[DFT-PBEsol] BrCl4ISTl2 in I4mm: hole conductivity effective mass (directional harmonic mean) = 0.665 m_0